Calculated properties

cubic AlIn₃P₄ (aluminum indium phosphide) (P4̄3m) by PBE -> unit cell dimension a 5.832 Å